{"formula": "Sb3AsAg4Se8", "sg": "R-3m", "xc": "LDA", "N(E) within ~0.4 eV of E_F [states/eV per atom]": 0.199}